Computed values

formula  space group  theory  remark  calculated E_g [eV]
NbF5  C2/m  B3LYP  it relaxed far from the starting structure  7.34